Simulation summary

Task: estimate the ωB97X-D3(BJ) result for gaseous Ru(allyl)Br(CO)3⁺ (doublet, cation of: (allyl)bromotricarbonylruthenium).
Answer: smallest C–Ru–C bond angle 91 degrees, largest C–Ru–C bond angle 171 degrees, smallest C-Ru-allyl angle 92 degrees and largest C-Ru-allyl angle 118 degrees